At the HSE06@PBE level, ordered Si₀.₂₅Ge₀.₇₅C [#215] (+3% (111) biaxial strain) shows a calculated lowest direct bandgap of 2.301 eV.